DFT results

crystal, symmetry, method, result
LaBN2, "P-1, no. 2", DD-r²SCANH with spin-orbit coupling, calculated band-gap energy 3.57 eV
ZnAl5, "P-3m1, no. 164", vdW-DF3-opt2, magnetization M 0.00 μB per atom